First-principles data

amorphous InGaZnO4, Ga atom (bonded to 4 O; 3.08 Å from the defect) at an O vacancy holding one H (charge -1; as H on metal; the missing O was bonded to 2 Ga and 1 Zn; nearest metals Ga at 1.9 Å, Zn at 2.1 Å, Ga at 2.7 Å, Ga at 3.1 Å and Zn at 3.4 Å); LAK on r2SCAN geometries (remark: such values missed their lab check; a learned potential made the glass; it may ionize in a larger cell; metals trap two of the electrons, and in HSE06 such forms are almost never as stable as charge +1); quadrupole interaction constant C_Q of the ⁷¹Ga nucleus -13.9 MHz
Ir_5/SiO$_{2}$(101) (α-cristobalite, 2.4 OSiMe3 nm⁻², 2.4 OH nm⁻²), lowest flat-lying form; r2SCAN+rVV10 (remark: may include a change of the surface itself; an atom lies within the surface; the flat form isn't level); shortest Ir-Ir distance in the cluster 2.31 Å; nearest-neighbour distance to surface H 1.72 Å; net atomic charge summed over the cluster, Bader method 0.04 e; cluster net spin magnetic moment from Hirshfeld analysis 2.9 μ_B; cluster–support adhesion energy, E$_{adh}$ (gas-phase cluster fixed in the adsorbed geometry as reference, positive for binding) 2.69 eV